First-principles data

When zinc-blende CdTe (F-43m) (+1.5% shear strain between [110] and [001]) is calculated with r²SCAN, the calculated energy gap is 1.12 eV. Measurements on unstrained CdTe (sphalerite, F-43m) find a band gap of 1.5 eV (at Γ).
We ran PBEsol on rock-salt BaTe (Fm-3m) (at 1 GPa) and found that its calculated energy gap is 1.34 eV.